Computed values

Formula  Symmetry  Case  Theory  Near-Fermi-level density of states (DOS, window half-width ≈ 0.4 eV) [states/eV per atom]
N2Zr3  R-3c  Pb incorporated on the Zr sublattice (Pb(Zr)), 8.33% Pb substitution  LDA  0.491